First-principles data

When a W_Ge center in zinc-blende Ge0.5Si0.5 [F-43m] (ordered approximant, net defect charge -2 e) is calculated with HSE06 (remark: from a small supercell, whose images affect the defect strongly), the on-site IFC of W (isotropic) is 21.9 eV/Å².